Computed values

tetragonal MgBa2Se2Cl2 (I4/mmm, tetragonal) was studied in DFT-HSE06, where its calculated smallest direct gap equals 3.425 eV.